{"formula": "Rh2IrSn4", "sg": "C2/m", "xc": "r2SCAN", "elastic tensor component C11 [GPa]": 153, "elastic tensor component C12 [GPa]": 99.5, "elastic tensor component C13 [GPa]": 52.9, "elastic tensor component C22 [GPa]": 146, "elastic tensor component C23 [GPa]": 93.2, "elastic tensor component C33 [GPa]": 157}
{"formula": "BaNiGe", "sg": "Pnma", "xc": "r2SCAN", "mean Bader basin volume V_Bader of Ba [Å3]": 28.8, "mean Bader basin volume V_Bader of Ni [Å3]": 17.9, "mean Bader basin volume V_Bader of Ge [Å3]": 29.0}
{"formula": "ScZr2Co9", "sg": "R-3m", "xc": "r2SCAN", "Sc 3d PDOS per atom integrated over occupied states": 1.9, "normalized first moment of the occupied Sc 3d projected density of states about EF [eV]": -2.38, "Zr 4d PDOS per atom integrated over occupied states": 3.2, "normalized first moment of the occupied Zr 4d projected density of states about EF [eV]": -2.69, "Co 3d PDOS per atom integrated over occupied states": 7.8, "normalized first moment of the occupied Co 3d projected density of states about EF [eV]": -2.66}
{"formula": "BaDy2PdO5", "sg": "P4/mbm", "xc": "r2SCAN", "elastic tensor component C11 [GPa]": 224, "elastic tensor component C12 [GPa]": 124, "elastic tensor component C13 [GPa]": 89.3, "elastic tensor component C33 [GPa]": 302, "elastic tensor component C44 [GPa]": 67.2, "elastic tensor component C66 [GPa]": 84.1}
{"formula": "RbPaPuO6", "sg": "Imma", "xc": "r2SCAN", "m*_DOS (electrons) [mₑ]": 5.6, "conduction band effective density of states Nc at 300 K [per cm³]": 3.3e+20, "spacing of the two lowest conduction bands in the spin channel of the CBM [eV]": 0.04, "hole effective mass [mₑ]": 16, "mh* (DOS) [mₑ]": 9.9, "valence-band effective DOS at 300 K [per cm³]": 7.8e+20}
{"formula": "BaMn2(PO4)2", "sg": "R-3", "xc": "r2SCAN+U", "mean atoms-in-molecules (AIM) charge on Ba [e]": 1.71, "mean atoms-in-molecules (AIM) charge on Mn [e]": 1.57, "mean atoms-in-molecules (AIM) charge on P [e]": 3.85, "mean atoms-in-molecules (AIM) charge on O [e]": -1.57}
{"formula": "ordered TlBr0.75Cl0.25", "sg": "P2/c", "xc": "r2SCAN+rVV10", "V/N [Å^3/atom]": 35}
{"formula": "BaPdBi2", "sg": "Cmcm", "xc": "r2SCAN+rVV10", "modulus of elasticity in shear [GPa]": 20.4, "tensile modulus [GPa]": 54.4, "ν": 0.34, "mass density [g/cc]": 9.00, "K [GPa]": 54.7, "AU": 0.09}
{"formula": "SrCa2Pd", "sg": "Pnma", "xc": "r2SCAN", "absorption cross section per particle volume (C_abs/V) for a small sphere immersed in water, 400 to 700 nm [μm²/μm³]": 50, "absorption cross section per particle volume (C_abs/V) for a small sphere immersed in water, 700 to 1350 nm [μm²/μm³]": 6.7}
{"formula": "LaAg2GaSn", "sg": "P4/nmm", "xc": "r2SCAN", "density of states at the Fermi level with spin-orbit coupling [per eV per atom]": 0.37}
{"formula": "CaPd3Rh4O12", "sg": "Im-3", "xc": "r2SCAN", "Ca 3d projected DOS at the Fermi level (states/eV per Ca atom)": 0.065, "Pd 4d projected DOS at the Fermi level (states/eV per Pd atom)": 0.99, "Rh 4d projected DOS at the Fermi level (states/eV per Rh atom)": 0.84, "O 2p projected DOS at the Fermi level (states/eV per O atom)": 0.35}
{"formula": "Mn4Rh4Pt5", "sg": "I4/m", "xc": "r2SCAN", "density of states at the Fermi level [per eV per atom]": 0.85}
{"formula": "Nb4Fe2C", "sg": "Fd-3m", "xc": "r2SCAN", "net magnetic moment μ [Bohr magnetons per atom]": 0.0}
{"formula": "CaLaAlO4", "sg": "I4mm", "xc": "r2SCAN", "CBM effective mass [mₑ]": 0.68}
{"formula": "Tl3Cu4USe6", "sg": "P21/c", "xc": "r2SCAN", "mean Bader basin volume V_Bader of Tl [Å3]": 30.9, "mean Bader basin volume V_Bader of Cu [Å3]": 13.3, "mean Bader basin volume V_Bader of U [Å3]": 19.8, "mean Bader basin volume V_Bader of Se [Å3]": 28.6}
{"formula": "SrCaPd2Zn", "sg": "Imm2", "xc": "r2SCAN", "Pd 4d PDOS per atom integrated over occupied states": 9.6, "normalized first moment of the occupied Pd 4d projected density of states about EF [eV]": -3.01, "Zn 3d PDOS per atom integrated over occupied states": 10, "normalized first moment of the occupied Zn 3d projected density of states about EF [eV]": -7.31}
{"formula": "Ti5Sb3", "sg": "P63/mcm", "xc": "r2SCAN", "EFG Vzz (Sb) [×10²¹ V/m²]": 8.56, "quadrupole asymmetry parameter for antimony": 0.68, "magnitude of CQ(Sb) [MHz]": 112, "position of the highest-frequency peak in the antimony NQR spectrum [MHz]": 31.4}
{"formula": "CeRu2B2", "sg": "Fddd", "xc": "r2SCAN", "shortest Ru–B bond length [angstrom]": 2.07, "shortest Ce–B bond length [angstrom]": 2.86}
{"formula": "SrCaAgAu", "sg": "Amm2", "xc": "r2SCAN", "imaginary part of the interband dielectric function at 0.5 eV": 33, "imaginary part of the interband dielectric function at 0.75 eV": 41, "imaginary part of the interband dielectric function at 1 eV": 25, "imaginary part of the interband dielectric function at 1.25 eV": 17, "imaginary part of the interband dielectric function at 1.5 eV": 12, "imaginary part of the interband dielectric function at 2 eV": 11}
{"formula": "CeNiAs2", "sg": "I4/mmm", "xc": "HSE06", "size of the largest magnetic moment inside any cerium atomic sphere [μ_B]": 0.99, "size of the largest magnetic moment inside any nickel atomic sphere [μ_B]": 0.25}
{"formula": "Ti3Ir2Ga", "sg": "P4/mmm", "xc": "r2SCAN", "unscreened free-carrier plasma energy ħω_p [eV]": 3.55, "minimum unscreened ħω_p over polarizations [eV]": 2.23, "lowest plasmon energy [eV]": 13.60, "total solar absorptance of an opaque surface [%]": 45, "visible light transmission (VLT) through a 10 nm film [%]": 13, "hyperbolic window width [eV]": 0.00}
{"formula": "Heusler Co2NbAl", "sg": "Fm-3m", "xc": "r2SCAN", "Co 3d projected DOS at the Fermi level (states/eV per Co atom)": 0.16, "Nb 4d projected DOS at the Fermi level (states/eV per Nb atom)": 0.33, "Al 3p projected DOS at the Fermi level (states/eV per Al atom)": 0.11}
{"formula": "AgPdSe4", "sg": "P2/c", "xc": "r2SCAN", "imaginary part of the interband dielectric function at 0.5 eV": 24, "imaginary part of the interband dielectric function at 0.75 eV": 10, "imaginary part of the interband dielectric function at 1 eV": 5.5, "imaginary part of the interband dielectric function at 1.25 eV": 5.8, "imaginary part of the interband dielectric function at 1.5 eV": 11, "imaginary part of the interband dielectric function at 2 eV": 14}
{"formula": "Cu7AgAu4", "sg": "C2/m", "xc": "r2SCAN", "density of states at the Fermi level [per eV per atom]": 0.26}